DFT results

1. Ba<sub>2</sub>MoO<sub>6</sub>Y (space group I4/mmm, no. 139): r²SCAN+U electron eff. mass (ab plane) 1.6 m0, effective electron mass in the c direction 0.91 m0
2. Co<sub>2</sub>Ni<sub>2</sub>V (space group C2/m, no. 12): DFT-r2SCAN formation energy per atom -0.06 eV/atom
3. BaLi<sub>2</sub>Si<sub>2</sub>Zn<sub>2</sub> (space group R-3m, no. 166): DFT-r2SCAN Fermi-level DOS projected onto Ba 5d orbitals (per eV per Ba atom) 0.68, Fermi-level DOS projected onto Zn 3d orbitals (per eV per Zn atom) 0.012, Fermi-level DOS projected onto Si 3p orbitals (per eV per Si atom) 0.31
4. GaIr<sub>4</sub>Nb<sub>3</sub> (space group P4/mmm, no. 123): DFT-r2SCAN elastic stiffness constant C<sub>11</sub> 438 GPa, elastic stiffness constant C<sub>12</sub> 163 GPa, elastic stiffness constant C<sub>13</sub> 201 GPa, elastic stiffness constant C<sub>33</sub> 434 GPa, elastic stiffness constant C<sub>44</sub> 135 GPa, elastic stiffness constant C<sub>66</sub> 74.5 GPa
5. Sr2Ag6Sn (space group P-3m1): DFT-r2SCAN Fermi-level DOS projected onto Sr 4d orbitals (per eV per Sr atom) 0.62, Fermi-level DOS projected onto Ag 4d orbitals (per eV per Ag atom) 0.038, Fermi-level DOS projected onto Sn 5s orbitals (per eV per Sn atom) 0.047, Fermi-level DOS projected onto Sn 5p orbitals (per eV per Sn atom) 0.34
6. Mg<sub>5</sub>Rh<sub>3</sub> (space group Cmmm, no. 65): DFT-r2SCAN CIE 1976 lightness 82, redness (a*) 0.00, b* value 9, CIE 1976 a,b chroma 9
7. Mg<sub>3</sub>NZr<sub>3</sub> (space group Fd-3m, no. 227): DFT-r2SCAN number of electrons in occupied 4d states per Zr atom 3.1, Zr 4d-band center vs. E<sub>F</sub> (occupied states) -1.59 eV, number of electrons in occupied 2p states per N atom 4.1, N 2p-band center vs. E<sub>F</sub> (occupied states) -4.32 eV
8. Al<sub>5</sub>Sc<sub>2</sub>Zn (space group Pbam, no. 55): DFT-r2SCAN number of electrons in occupied 3d states per Sc atom 2.3, Sc 3d-band center vs. E<sub>F</sub> (occupied states) -1.97 eV, number of electrons in occupied 3d states per Zn atom 9.9, Zn 3d-band center vs. E<sub>F</sub> (occupied states) -7.58 eV, number of electrons in occupied 3p states per Al atom 2.3, Al 3p-band center vs. E<sub>F</sub> (occupied states) -3.47 eV
9. S<sub>4</sub>SrY<sub>2</sub> (space group Cmcm, no. 63): r²SCAN+rVV10 K/μ 1.96, longitudinal wave speed c<sub>L</sub> 5.53 km/s, transverse acoustic velocity 3.05 km/s, average speed of sound 3.40 km/s, Θ<sub>D</sub> 348 K, minimum lattice thermal conductivity 0.77 W/m-K
10. CuLiMg<sub>2</sub>O<sub>4</sub> (space group C2/c, no. 15): DFT-r2SCAN E<sub>hull</sub> 65 meV/atom, atomization energy per atom 4.59 eV/atom, ρ 4.10 g/cm³
11. Ca2Pt4Ga3 (space group Cmce): DFT-r2SCAN shortest Pt–Ga distance 2.54 Å, shortest Ca–Pt distance 2.97 Å
12. C<sub>13</sub>H<sub>10</sub>Ag<sub>3</sub>As<sub>2</sub>NO<sub>5</sub> (space group P-1, no. 2): r²SCAN+rVV10 shifted to the HSE06 gap refractive index at 589 nm at 34° to the c axis 1.84, principal refractive index at 589 nm (26° from b) 1.90, real part of the refractive index at 589 nm with the electric field 38° off the a axis 1.97
13. C<sub>3</sub>FeO<sub>3</sub>S (space group P-1, no. 2): r²SCAN+rVV10 number of electrons in occupied 3d states per Fe atom 6.9, DOS-weighted average of E − E<sub>VBM</sub> over occupied Fe 3d states -1.72 eV, number of electrons in occupied 2p states per C atom 2.2, DOS-weighted average of E − E<sub>VBM</sub> over occupied C 2p states -5.75 eV, number of electrons in occupied 2p states per O atom 4.4, DOS-weighted average of E − E<sub>VBM</sub> over occupied O 2p states -6.03 eV
14. V2ZnAl (space group P4/mmm): DFT-r2SCAN Zn quadrupolar coupling constant C<sub>Q</sub> (absolute value) 17.1 MHz, highest-frequency Zn NQR line 5.12 MHz, principal EFG component V<sub>zz</sub> at the Al site -2.64 ×10²¹ V/m², asymmetry parameter η of the Al EFG tensor 0.00, Al quadrupolar coupling constant C<sub>Q</sub> (absolute value) 9.37 MHz, highest-frequency Al NQR line 2.81 MHz
15. Br<sub>3</sub>K<sub>7</sub>O<sub>2</sub> (space group I4/mmm, no. 139): DFT-HSE06 calculated smallest valence-to-conduction band separation at the same k-point 2.20 eV, calculated band gap with SOC 2.20 eV
16. Ba<sub>3</sub>Ga<sub>2</sub>Si<sub>4</sub> (space group C2/m, no. 12): DFT-r2SCAN cell volume per atom 26.1 Å^3/atom
17. La<sub>2</sub>S<sub>6</sub>ScV (space group P2<sub>1</sub>/c, no. 14): DFT-HSE06 calculated E<sub>g</sub> 1.60 eV
18. SrNi(CN)4·5H2O (space group C2/m): DFT-HSE06 calculated E<sub>g</sub> 3.77 eV
19. BaCaN<sub>3</sub>Ta (space group Cmcm, no. 63): r²SCAN shifted to the HSE06 gap direct optical absorption onset E<sub>onset</sub> at 1 μm⁻¹ 3.04 eV, calculated onset–gap separation (E<sub>onset</sub> − E<sub>gap</sub>) 0.09 eV, direct optical absorption onset E<sub>onset</sub> at 10 μm⁻¹ 3.46 eV, direct absorption coefficient at 589 nm 0.00 per μm, η<sub>max</sub> of an ideal 0.5 μm thick solar cell (direct transitions only) 4.0 %
20. Br<sub>8</sub>FrTl<sub>3</sub> (space group P-3m1, no. 164): r²SCAN+rVV10 shifted to the HSE06 gap calculated onset–gap separation (E<sub>onset</sub> − E<sub>gap</sub>) 0.15 eV, direct optical absorption onset E<sub>onset</sub> at 10 μm⁻¹ 2.99 eV, direct absorption coefficient at 589 nm 0.00 per μm, η<sub>max</sub> of an ideal 0.5 μm thick solar cell (direct transitions only) 12.7 %
21. As<sub>4</sub>CdGa<sub>4</sub>Se (space group R3m, no. 160): DFT-r2SCAN VB1–VB2 splitting 0.00 eV
22. Bi<sub>4</sub>HoPaSr<sub>2</sub> (space group P2/m, no. 10): DFT-HSE06 (remark: 4f levels left out) calculated E<sub>g</sub> 0.42 eV
23. In<sub>2</sub>ScY (space group Cmmm, no. 65): DFT-r2SCAN maximum spin moment within an atomic sphere 0.42 μ_B
24. YbIn2P2 (space group R-3m): DFT-r2SCAN Fermi-level DOS projected onto Yb 5d orbitals (per eV per Yb atom) 0.010, Fermi-level DOS projected onto Yb 4f orbitals (per eV per Yb atom) 0.18, Fermi-level DOS projected onto In 5s orbitals (per eV per In atom) 0.025, Fermi-level DOS projected onto In 5p orbitals (per eV per In atom) 0.003, Fermi-level DOS projected onto P 3p orbitals (per eV per P atom) 0.024